{"formula": "wurtzite AlN with 8.33% La on the cation sublattice, the La atoms occupying only every other basal plane", "case": "σ = 0, Al44La4N48 cell, lowest unconstrained +P → −P path found for 48 f.u.", "xc": "r2SCAN+rVV10", "volume per cation site (at the transition state) [Å³]": 22.74, "c/a ratio (at the transition state)": 1.640, "calculated band gap (at the transition state) [eV]": 3.3}
{"formula": "pristine Ru(0001)", "case": "Hf(NO3)4 adsorbed on a full inhibitor layer of butanethiol (bound by BuSH → C4H9S* + ½ H2; 5.7 per nm²), simulation cell cross-section 1.57 nm²", "xc": "optB88-vdW//r2SCAN+rVV10", "remark": "not checked against measurements; the adsorbed precursor is ionized, so this holds only at about one per cell", "molecular adsorption energy (negative if bound) [eV]": -1.03}
{"formula": "MnCl2 bulk phase", "sg": "R-3m", "case": "etch reaction MnCl2(s) + NH3(g) → MnCl2(NH3)(g)", "xc": "rev-vdW-DF2//r2SCAN+rVV10", "remark": "only r2SCAN+rVV10 has a lab check's verdict", "overall reaction energy per atom removed [eV]": 0.93}
{"formula": "zero-bias (short-circuit) wurtzite AlN(0001) capacitor with two LaO-terminated LaNiO3(001) contacts", "case": "8 cation planes thick, cubic perovskite LaNiO3 strained to fit the film, abrupt single-domain model, planes counted from the interface that the polarization points away from", "xc": "r2SCAN+rVV10", "remark": "not checked against measurements; an electrode reconstructed", "density of states at the Fermi level in cation plane 1 [per eV per cation]": 0.00084, "density of states at the Fermi level in cation plane 2 [per eV per cation]": 0.00023, "density of states at the Fermi level in cation plane 3 [per eV per cation]": 3.5e-05, "density of states at the Fermi level in cation plane 4 [per eV per cation]": 2.4e-05, "density of states at the Fermi level in cation plane 5 [per eV per cation]": 0.00011, "density of states at the Fermi level in cation plane 6 [per eV per cation]": 0.00055}
{"formula": "Langmuir–Hinshelwood step cyclo[CCHCHCHCHCH](a) + O(a) → cyclo[CCCHCHCHCH](a) + OH(a) over Mo(110)", "xc": "rev-vdW-DF2", "C-H distance in the transition state (breaking bond) [Å]": 1.63, "H-O distance in the transition state (forming bond) [Å]": 1.25, "magnitude of the transition state's imaginary frequency (rigid slab) [cm-1]": 1506, "net Bader charge on the adsorbate in the transition state [e]": -2.14, "zero-point correction to the forward barrier [eV]": -0.14}
{"formula": "gaseous RhCl4⁺", "case": "singlet, cation of: rhodium tetrachloride", "xc": "r2SCAN-D4//ωB97X-D3(BJ)", "electronic energy of the triplet relative to the singlet [eV]": 0.38}
{"formula": "a stack of α-In2Se3 (fourfold side down), α-In2Se3 (fourfold side up) and α-In2Se3 (fourfold side down) (bottom to top) in AbBcA BaCcB CaAbC stacking", "case": "sites lettered from the bottom, anions in capitals", "xc": "r2SCAN+rVV10", "remark": "not checked against measurements", "mean electrostatic potential at layer 2's atoms minus layer 1's (from the bottom) [mV]": 23.9, "electron transfer upward from layer 1 to layer 2 [×10¹² cm⁻²]": -0.66, "mean electrostatic potential at layer 3's atoms minus layer 2's (from the bottom) [mV]": -13.9, "electron transfer upward from layer 2 to layer 3 [×10¹² cm⁻²]": 0.39}
{"formula": "arsenic-doped 3C-SiC (F-43m) with [As_C] = 7.6×10²⁰ cm⁻³ (1.56% of that sublattice)", "case": "periodic neutral impurities, r2SCAN lattice of the undoped host, spin-orbit coupling neglected", "xc": "HSE06 on r2SCAN geometries", "remark": "not checked against measurements", "Fermi level above the conduction band edge (undoped host with as many electrons in jellium) [eV]": 0.436}
{"formula": "4H-SiC", "case": "substitutional vanadium on the Si site adjacent to a C interstitial, 4H polytype, charge -1, C3v symmetry, atom: the defect's C, with 1 C and 1 V as neighbours", "xc": "r²SCAN", "bond angle C-C-V [degrees]": 180}
{"formula": "amorphous In-Ga-Zn-O (In:Ga:Zn = 10:1:1)", "case": "O atom (bonded to 3 In at 2.09 to 2.10 Å), defect-free, melt-quenched sample 2", "xc": "r2SCAN with semicore states", "remark": "such values missed their lab check; a learned potential made the glass", "quadrupole coupling C_Q of ¹⁷O [MHz]": 4.05}
{"formula": "the gas-phase dissociation MoHCl4 → MoHCl3 + Cl", "xc": "B2GP-PLYP-D3(BJ)//ωB97X-D3(BJ)", "remark": "not checked against measurements", "bond dissociation energy at 0 K [eV]": 2.40}
{"formula": "reaction Ru(Me-amd)* + H* → Ru* + HMe-amd* on Al-terminated RuAl(100)", "case": "HMe-amd: N,N'-dimethylacetamidine, Me-amd: N,N'-dimethylacetamidinate", "xc": "RPBE//rev-vdW-DF2", "remark": "the saddle is only one stage's, and another may be higher; a lower path, on which other bonds change too, may exist; DFT didn't follow the whole path", "activation barrier from the separately adsorbed reactants [eV]": 1.43}
{"formula": "amorphous In-Ga oxide (In:Ga = 2:1)", "case": "Ga atom (bonded to 4 O; 3.73 Å from the defect) at interstitial H (charge +1; as a hydroxyl; nearest metals Ga at 2.4 Å, In at 2.4 Å, Ga at 2.6 Å, Ga at 2.6 Å and In at 2.8 Å)", "xc": "r²SCAN", "remark": "such values missed their lab check; a learned potential made the glass; includes a lasting rearrangement of the glass; the sign means little, as η is near 1", "quadrupole coupling C_Q of ⁷¹Ga [MHz]": 12.4, "field-gradient asymmetry η": 0.91}
{"formula": "Rh", "sg": "Fm-3m", "case": "freestanding 0.94-nm-thick (110)-oriented thin film, conduction along [1-10] at 300 K, 7 atomic planes thick", "xc": "RPBE on rescaled r2SCAN geometries", "remark": "not checked against measurements; functionals differ widely on its moments", "ballistic conductance per width [G₀/nm]": 22.1, "ballistic conductance per cross-sectional area [×10¹⁵ S/m²]": 1.79, "ratio to the bulk's ballistic conductance per area": 0.793, "ratio to the bulk's conductivity (at the same constant relaxation time)": 0.578}
{"formula": "the reaction SiHF2* → SiHF* + F* on W(110)", "xc": "r2SCAN+rVV10//rev-vdW-DF2", "remark": "the same calculation in rev-vdW-DF2 missed its lab check", "activation barrier from the adsorbed reactant [eV]": 0.32}
{"formula": "gas-phase ion-pair formation e⁻ + Ru(dmbd)(CO)3 → Ru(CO)3⁻ + dmbd⁺ + e⁻", "case": "dmbd: 2,3-dimethylbutadiene", "xc": "ωB97M-V//ωB97X-D3(BJ)", "remark": "not checked against measurements", "thermochemical threshold energy at 0 K [eV]": 9.67}
{"formula": "α-cristobalite SiO2(101) surface with 4.9 single silanol groups per nm²", "case": "N atom (in C6H16HfN2; bonded to 2 C and Hf; one of 2 alike) of the adsorbed product of the step O-Hf(NEtMe)3* + H → O-Hf(NEtMe)2* + HNEtMe (earlier: Hf(NEtMe)4 binds at O-H and loses NEtMe as HNEtMe), adsorbed at a surface density of 0.61 × 10¹⁴ per cm²", "xc": "PBEsol ΔSCF on r2SCAN+rVV10 geometries", "remark": "not checked against measurements; the product may have lower forms", "core-level N 1s binding-energy shift (relative to N bonded to 2 C and Hf in gaseous Hf(NEtMe)4) [eV]": 0.15}
{"formula": "amorphous In-Ga-Zn-O (In:Ga:Zn = 2:1:2)", "case": "Zn atom (bonded to 4 O; 2.43 Å from the defect) at interstitial H (charge -1; as a hydroxyl; nearest metals Zn at 2.4 Å, Zn at 2.4 Å, Zn at 2.6 Å, In at 2.9 Å and In at 3.0 Å)", "xc": "LAK on r2SCAN geometries", "remark": "such values missed their lab check; a learned potential made the glass; it may ionize in a larger cell; metals trap two of the electrons, and in HSE06 such forms are almost never as stable as charge +1; includes a lasting rearrangement of the glass", "quadrupole coupling C_Q of ⁶⁷Zn [MHz]": -24.3}
{"formula": "AlIr", "sg": "Pm-3m", "case": "freestanding 0.64-nm-thick (110)-oriented thin film, thickness: 3 atomic layers, adsorbate: Cl (ordered, top side only), coverage: 7.9 atoms/nm²", "xc": "r²SCAN", "density of states at the Fermi level (per atom of the conductor) [states/(eV atom)]": 0.479}
{"formula": "W-site Mn paired with a neighbouring Se vacancy in free-standing ML 2H-WSe2", "xc": "r2SCAN+rVV10+SOC", "remark": "such values missed their lab check", "transition level above valence band (+1/0) [eV]": -0.27, "transition level below conduction band (+1/0) [eV]": 1.68, "transition level relative to the vacuum level (+1/0) [eV]": -5.36, "transition level above valence band (0/-1) [eV]": 0.95, "transition level below conduction band (0/-1) [eV]": 0.46, "transition level relative to the vacuum level (0/-1) [eV]": -4.14}
{"formula": "bare monoclinic HfO2(-111)", "case": "one impact of a neutral 50 eV Ar atom, incident along the normal, on a line that passes 0.80 Å from O 1.2 Å below the top and 1.59 Å from Hf 1.2 Å below the top, slab at 0 K, at the moment of the greatest force on the projectile", "xc": "r2SCAN molecular dynamics", "remark": "one trajectory, not a mean", "force on the projectile [eV/Å]": 38.1, "distance from the projectile to the nearest O atom [Å]": 1.59, "depth of the projectile (below the host's highest atom, negative above it) [Å]": 0.55, "kinetic energy of the projectile [eV]": 16.77}
{"formula": "bare Cu(111)", "case": "ordered monolayer of the thiol C4H10S (R-SH → RS* + ½ H2, R = butyl), 3.64 molecules per nm², 1 per cell", "xc": "r2SCAN+rVV10 on rev-vdW-DF2 geometries", "remark": "this kind of calculation missed its lab check; without the metal adatoms that real thiolates bind; such changes were mostly too negative", "change in work function on coating [eV]": -1.04}
{"formula": "Ni(CO)4 on the Si-terminated (111) surface of NiSi2", "xc": "rev-vdW-DF2", "remark": "this method missed its lab check", "adsorption energy (negative if bound) [eV]": -0.37, "formation energy (against Ni(s), CH4(g), H2O(g) and H2(g)) [eV]": 7.79}
{"formula": "RuSi (111) surface", "sg": "Pm-3m", "case": "relaxed 1×1 slab, t = 16.8 Å, layer spacing d = 0.84 Å at the cut, as-cleaved Ru/Si surfaces, uppermost Si on the Si surface", "xc": "r²SCAN", "outward displacement from the bulk site [Å]": -0.09, "lateral displacement from the bulk site [Å]": 0.00, "Bader charge [e]": 0.46, "shortest Si-Ru distance [Å]": 2.482}